1. HfO₄Zr in Pc, complex of an O vacancy defect and W replacing Hf, polar orthorhombic, layer-by-layer Hf/Zr ordering on (001), defect charge -2, O site (nearest neighbors: 2 Zr at 2.04–2.16 Å, 1 Hf at 2.13 Å): r²SCAN (remark: such values missed their lab check) defect-induced change in the 1s binding energy of one oxygen atom 2.2 Å from the center of the defect (initial-state model, relative to the perfect crystal) 0.04 eV, initial-state O 1s core-level binding-energy shift relative to the perfect crystal (single atom 2.3 Å from the defect center, lower value of the 2 inequivalent sites at that distance) 0.03 eV, initial-state ΔE_B(O 1s) w.r.t. perfect crystal (one atom at r = 2.3 Å from defect center, higher-valued of 2 site types at this r) 0.29 eV, defect-induced change in the 1s binding energy of one oxygen atom 2.4 Å from the center of the defect (initial-state model, relative to the perfect crystal) -0.08 eV, defect-induced change in the 1s binding energy of one oxygen atom 2.5 Å from the center of the defect (initial-state model, relative to the perfect crystal) -0.18 eV, defect-induced change in the 1s binding energy of one oxygen atom 3.1 Å from the center of the defect (initial-state model, relative to the perfect crystal) -0.18 eV